Simulation summary

According to r²SCAN+U, Na2UO2(BO3) (space group Cmcm, orthorhombic) has a rms displacement at 298 K (Na, a) of 0.129 Å, a rms displacement at 298 K (Na, b) of 0.208 Å, a rms displacement at 298 K (Na, c) of 0.136 Å, a rms displacement at 298 K (U, a) of 0.082 Å, a rms displacement at 298 K (U, b) of 0.062 Å and a rms displacement at 298 K (U, c) of 0.060 Å.
At the r2SCAN level, BaZn(SeO3)2 (space group P21/c) shows a rms displacement at 298 K (Ba, a) of 0.115 Å, a rms displacement at 298 K (Ba, b) of 0.120 Å, a rms displacement at 298 K (Ba, c) of 0.105 Å, a rms displacement at 298 K (Zn, a) of 0.110 Å, a rms displacement at 298 K (Zn, b) of 0.122 Å and a rms displacement at 298 K (Zn, c) of 0.116 Å.
According to r2SCAN, Ag2FeGeSe4 (space group Pmn21) has a rms displacement at 298 K (Ge, a) of 0.111 Å, a rms displacement at 298 K (Ge, b) of 0.115 Å, a rms displacement at 298 K (Ge, c) of 0.111 Å, a rms displacement at 298 K (Se, a) of 0.134 Å, a rms displacement at 298 K (Se, b) of 0.125 Å and a rms displacement at 298 K (Se, c) of 0.125 Å.
At the r²SCAN+U level, Ni2GaO2(BO3) (space group Pbam) shows a rms displacement at 298 K (Ni, a) of 0.062 Å, a rms displacement at 298 K (Ni, b) of 0.060 Å, a rms displacement at 298 K (Ni, c) of 0.067 Å, a rms displacement at 298 K (Ga, a) of 0.058 Å, a rms displacement at 298 K (Ga, b) of 0.066 Å and a rms displacement at 298 K (Ga, c) of 0.058 Å.
According to r2SCAN, Ba3Ge6O9N4 (space group P3, trigonal) has a rms displacement at 298 K (Ba, c) of 0.105 Å, a rms displacement at 298 K (Ba, perpendicular to c) of 0.095 Å, a rms displacement at 298 K (Ge, c) of 0.082 Å, a rms displacement at 298 K (Ge, perpendicular to c) of 0.068 Å, a rms displacement at 298 K (O, c) of 0.104 Å and a rms displacement at 298 K (O, perpendicular to c) of 0.107 Å.
According to r2SCAN, eta-MgZn2 has a rms displacement at 298 K (Mg, c) of 0.105 Å, a rms displacement at 298 K (Mg, perpendicular to c) of 0.103 Å, a rms displacement at 298 K (Zn, c) of 0.099 Å and a rms displacement at 298 K (Zn, perpendicular to c) of 0.098 Å.
According to r2SCAN, Sr2PdHfO6 (space group P2_1/c, monoclinic) has a rms displacement at 298 K (Sr, a) of 0.081 Å, a rms displacement at 298 K (Sr, b) of 0.086 Å, a rms displacement at 298 K (Sr, c) of 0.082 Å, a rms displacement at 298 K (Pd, a) of 0.047 Å, a rms displacement at 298 K (Pd, b) of 0.047 Å and a rms displacement at 298 K (Pd, c) of 0.048 Å.
According to r²SCAN+rVV10, YAlC (space group Cmcm, orthorhombic) has a rms displacement at 298 K (Y, a) of 0.059 Å, a rms displacement at 298 K (Y, b) of 0.070 Å, a rms displacement at 298 K (Y, c) of 0.062 Å, a rms displacement at 298 K (Al, a) of 0.068 Å, a rms displacement at 298 K (Al, b) of 0.067 Å and a rms displacement at 298 K (Al, c) of 0.084 Å.
At the r2SCAN level, Li4RuTcO6 (space group C2, monoclinic) shows a rms displacement at 298 K (Tc, a) of 0.058 Å, a rms displacement at 298 K (Tc, b) of 0.056 Å, a rms displacement at 298 K (Tc, c) of 0.062 Å, a rms displacement at 298 K (O, a) of 0.077 Å, a rms displacement at 298 K (O, b) of 0.070 Å and a rms displacement at 298 K (O, c) of 0.078 Å.
According to r2SCAN, BiInGa2S6 (space group C2/c, monoclinic) has a rms displacement at 298 K (Bi, a) of 0.131 Å, a rms displacement at 298 K (Bi, b) of 0.106 Å, a rms displacement at 298 K (Bi, c) of 0.102 Å, a rms displacement at 298 K (In, a) of 0.129 Å, a rms displacement at 298 K (In, b) of 0.124 Å and a rms displacement at 298 K (In, c) of 0.103 Å.
According to r²SCAN+U, langasite-type Sr3Fe3SbSi2O14 has a rms displacement at 298 K (Sr, c) of 0.090 Å, a rms displacement at 298 K (Sr, perpendicular to c) of 0.097 Å, a rms displacement at 298 K (Fe, c) of 0.080 Å, a rms displacement at 298 K (Fe, perpendicular to c) of 0.088 Å, a rms displacement at 298 K (Sb, c) of 0.066 Å and a rms displacement at 298 K (Sb, perpendicular to c) of 0.082 Å.
At the r²SCAN+rVV10 level, MnThTe3 (space group Cmcm, orthorhombic) shows a rms displacement at 298 K (Te, a) of 0.096 Å, a rms displacement at 298 K (Te, b) of 0.100 Å and a rms displacement at 298 K (Te, c) of 0.091 Å.